{"compound": "CoLa", "space_group": "R3̄m", "system": "Au atom occupying a Co lattice site (Au_Co), 1 in every 14 substituted", "method": "DFT-PBEsol", "density of states N(E) averaged over approximately EF ± 0.4 eV [states/eV per atom]": 1.463}
{"compound": "TaLi₂O₃", "space_group": "C2/m", "system": "neutral vacancy on the Ta sublattice (V_Ta), 36-atom cell, μi = μi(pure element)", "method": "DFT-HSE06", "remark": "doubtful: it includes the strain energy of another functional's geometry", "E_f [eV]": -0.16}
{"compound": "CrPO₅", "space_group": "P4/n", "system": "2D sheet, 1 monolayer", "method": "DFT-HSE06", "theoretical band gap Eg [eV]": 3.76}
{"compound": "NaIO3", "space_group": "Pnma", "system": "(100) surface, 12.8 Å film", "method": "r²SCAN+rVV10", "electron affinity χ [eV]": 3.34}
{"compound": "AgPt₅Mg₆", "space_group": "P2/m", "method": "vdW-DF3-opt2", "density of states N(E) averaged over approximately EF ± 0.4 eV [states/eV per atom]": 0.254}
{"compound": "Cu₂AgY₅", "space_group": "I4/mcm", "system": "neutral vacancy on the Y sublattice (V_Y) (14-fold site), 32-atom cell, μi = μi(pure element)", "method": "r²SCAN+SOC", "remark": "doubtful: it includes the strain energy of another functional's geometry", "E_f [eV]": 1.12}
{"compound": "Cd4ZnS4Te", "space_group": "I-4m2", "system": "(100) surface, 8.3 Å film", "method": "BEEF-vdW", "electron affinity χ [eV]": 4.39}
{"compound": "Nb₇Ti", "space_group": "I4/mmm", "method": "PET-OMAD-S (machine-learned potential)", "volume [Å3/atom]": 17.4}